{"formula": "K2Li4PSb", "sg": "Pmm2", "xc": "HISS+SOC", "aggregate shear-wave velocity V_S [km s⁻¹]": 2.426, "θ_D from the mean sound velocity [K]": 275.5}